DFT results

crystal; system; theory; remark; areal density of contacts between zinc in the film and nitrogen in the electrode [per nm²]; shortest Zn(film)–N(electrode) distance [Å]; interatomic distance averaged over Zn(film)···N(electrode) contacts [Å]; areal density of contacts between magnesium in the film and nitrogen in the electrode [per nm²]; shortest Mg(film)–N(electrode) distance [Å]; interatomic distance averaged over Mg(film)···N(electrode) contacts [Å]
capacitor at V = 0 (film: wurtzite Zn0.67Mg0.33O (0001), both electrodes: ZrN (111) with N termination); 8 cation planes thick, ordered alloy with zigzag chains of the rarer cation, rock-salt ZrN strained to fit the film, abrupt single-domain model, at the interface that the polarization points toward; r²SCAN+rVV10; "not checked against measurements; an electrode reconstructed"; 7.3; 2.02; 2.02; 3.7; 2.09; 2.09